Simulation summary

compound & space group & case & method & remark & ΔE$_{f}$ relative to the most stable F site (Zr-rich limit set by E$_{f}$ = 0 for a native defect) [eV] & E$_{f}$ − E$_{f}$,min for F sites at mid-range chemical potentials [eV] \\
\hline
ZrSi2 & Cmcm & off-center F on Si's site, the 4c Si site whose nearest neighbor is Si at 2.60 Å & PBEsol & not checked against measurements & 0.09 & 0.09 \\